First-principles data

crystal	space group	case	theory	remark	result
oxidative attack of H2O2 on the Si–Si bond of Si(SiH3)2(OH)–SiH3 (a cluster representing silicon) in water	-	6 additional explicit waters, etchant concentration 1 mol L⁻¹, via a stepwise oxidation mechanism, not the lowest route located	r2SCAN-D4/SMD//B3LYP-D4	this method missed its lab check	Gibbs energy barrier at 25 °C (largest rise from the reactants or any minimum reached first) 70.0 kJ/mol
fluorinated bixbyite In2O3(111), with 3.4 bridging F per nm²	-	surface In atom (bonded to 4 O and 2 F; 1.2 Å below the surface's top heavy atom; one of 3 alike)	r2SCAN+rVV10	-	shortest bond length In-O 2.08 Å; longest bond length In-O 2.28 Å; shortest bond length In-F 2.20 Å; longest bond length In-F 2.29 Å
baddeleyite-type hafnium oxide	-	hydrogen-hydrogen pair (H_{i}–H_{i}), total magnetic moment 1 μB for q = -1 and 0 μB for q = -2, metastable configuration at q = -2	HISS	one charge is never the lowest (negative U); the pair isn't bound at some charges; one vibration describes it poorly; such values missed their lab check	Huang Rhys factor (charge -1, from the geometry of charge -2) 27; effective phonon energy (charge -1, along the -1/-2 configuration coordinate) 109 meV; Huang Rhys factor (charge -2, from the geometry of charge -1) 57; effective phonon energy (charge -2, along the -1/-2 configuration coordinate) 41 meV
HCOOH adsorbed at the hydroxylated (001) surface of anatase TiO2, with a terminal OH density of 4.7 nm⁻²	-	intact molecule, surface coverage 0.78 nm^-2	HSE06-D3//r2SCAN+rVV10	not checked against measurements; the real surface's reconstruction is left out	adsorption energy (negative if bound) -0.89 eV
methylated amorphous SiO2 (a model of SiOCH), with 2.8 Si-CH3 and 1.4 OH per nm²	-	reaction [C4H11NSi]H* + RuO4 → [C4H11NSi]ORuO2(OH)* at a full inhibitor layer of bis(dimethylamino)dimethylsilane (bound by SiMe2(NMe2)2 + H* → SiC4H12N* + C2H7N; 0.7 per nm²), 1.45 nm² cell, gas at 10 Pa	transition-state theory on HSE06-D3(BJ)//r2SCAN+rVV10	not checked against measurements; its electronic state is in doubt; one patch of a glass that a learned potential made; the product can fall back, so it assumes a further step that takes 1 s; the slab may have a lower form; with estimated vibrations	log10 of the net rate per site in s⁻¹, ignoring competing reactions (150 °C) 4.1; log10 of the net rate per site in s⁻¹, ignoring competing reactions (250 °C) 3.8; log10 of the net rate per site in s⁻¹, ignoring competing reactions (350 °C) 3.4
cyclo[CCHCHCHCHCH](ads) on Al3Ti(110), Al-terminated	-	-	RPBE//rev-vdW-DF2	the same calculation in rev-vdW-DF2 missed its lab check	formation energy (against CH4(g) and H2(g)) 7.76 eV
intermediate in the aqueous oxidation of the Si-C bond of Si(OSiH3)3-CH3 (a cluster model of a low-k organosilicate) by HO2⁻	-	3 further explicit waters, etchant at 1 mol/L, multistep oxidation; at this point: adduct	ωB97M-V/SMD//B3LYP-D4	-	Si-C Wiberg bond order (bond to the leaving group) 0.77; intrinsic atomic orbital charge on the central Si 1.74 e; intrinsic atomic orbital charge on the leaving C -0.90 e
an isolated pair of neutral Cl and Br atoms	-	lowest electronic state found, spin-unrestricted	scalar-relativistic Hartree-Fock	unlike r2SCAN's	net number of unpaired spins (0.8 Å apart) 4
NiAl (nickel monoaluminide)	Pm-3m, cubic	copper on the nickel site	RPBE + defect scattering theory	not checked against measurements	residual resistivity in the dilute limit 0.709 μΩ cm per at.%
gaseous TaHCl⁻	-	triplet, anion of: chlorohydridotantalum	ωB97M-V//ωB97X-D3(BJ)	the singlet is spin-contaminated, so the true gap is probably about twice this; a ground state's spin is unsure	electronic energy of the singlet relative to the triplet 0.32 eV
gas-phase ligand-exchange reaction MoCl4 + SiH2Cl2 → MoHCl3 + SiHCl3	-	-	ωB97M-V//ωB97X-D3(BJ) (ωB97X-V for some structures)	-	Eckart tunneling factor at the highest transition state (100 °C) 1; Eckart tunneling factor at the highest transition state (200 °C) 1; Eckart tunneling factor at the highest transition state (300 °C) 1; Eckart tunneling factor at the highest transition state (400 °C) 1
Ag (silver)	Fm-3m, cubic	isolated [111] nanowire with a diameter of 0.47 nm, made, 7 atoms per unit cell	PBEsol on rescaled r2SCAN geometries	run without spin, though it may be magnetic	density of states at the Fermi level 0.964 states/(eV atom)